crystal; symmetry; theory; result
Ti2Nb3Pd; P-1, No. 2; DFT (r2SCAN); "elastic constant (C44) 42.5 GPa; elastic constant (C55) 48.0 GPa; elastic constant (C66) 52.8 GPa; elastic constant (C14) -0.1 GPa; elastic constant (C15) -1.2 GPa; elastic constant (C16) -3.4 GPa"
tetragonal BaNi2As2; I4/mmm; DFT (r2SCAN); "mean Bader charge (Ba) 1.31 e; mean Bader charge (Ni) 0.05 e; mean Bader charge (As) -0.70 e"
YCu2Sb2O4Se2; I4/mmm, No. 139; r2SCAN+rVV10; "absorption of a small sphere in water (400 to 700 nm) 8.3 μm²/μm³; absorption of a small sphere in water (700 to 1350 nm) 9.3 μm²/μm³"
Y4ScSe4; I4/m; DFT (r2SCAN); "plasma frequency 2.89 eV; rms Fermi velocity 3.72 ×10⁵ m/s; resistivity times mean free path 24.0 ×10⁻¹⁶ Ω m²; lowest plasma frequency 2.85 eV; highest plasma frequency 2.91 eV; resistivity times mean free path along best axis 23.0 ×10⁻¹⁶ Ω m²"